Calculated properties

- trigonal GaBP2 (No. 156): PET-MAD-S 1.6 (machine-learned potential) volume per atom 15.7 A^3/atom
- trigonal MoSeTe (No. 164), As_{Se}, substitution level 1/8: PET-OMat-S (machine-learned potential) (remark: doubtful: it includes the strain energy of another functional's geometry) substitutional energy 1.17 eV
- γ-AlTi: r²SCAN a-axis length 2.816 Å, length of lattice vector c 4.055 Å [experiment: AlTi (tetragonal P4/mmm): a = 2.831, c = 4.067 Å (phase in multiphase Ta-doped Ti-Al alloy, XRD Rietveld refinement)]
- Rb4MoSe4 (P-43m): GGA-PBEsol net spin moment 0.22 μB per atom
- rhombohedral HgCd4S5 (No. 160), (11-20) facet, 6.2 Å thick film: PBEsol+D3(BJ) electron affinity 3.92 eV
- 3R-InCuO2, N_{O}, substitution level 1/14: SevenNet-0+D3(BJ) (machine-learned potential) substitutional energy 3.57 eV
- tetragonal HfGeSi2O8 (No. 119): GGA-PBEsol enthalpy of formation -2.61 eV/atom
- orthorhombic CuNiCo (No. 44), (100) facet, 3.7 Å thick film: GGA-PBEsol mean nearest-neighbour distance 2.333 Å, film thickness t from the outermost nuclear positions 2.463 Å, minimum nearest-neighbour distance 2.141 Å
- WTiS4 (Imma): r²SCAN volume per atom 18.7 A^3/atom
- Ca2NCl (R-3m), (11-20) surface, 7.2 Å film: PET-MAD-S 1.6 (machine-learned potential) surface energy per unit area 1.01 J/m2
- trigonal Te (No. 154): LAK calculated minimum direct energy gap 0.157 eV [experiment: band gap 0.33 eV (0 K)]
- tetragonal BiSn5Na2 (No. 139): MACE-MPA-0 (machine-learned potential) volume per atom 27.2 A^3/atom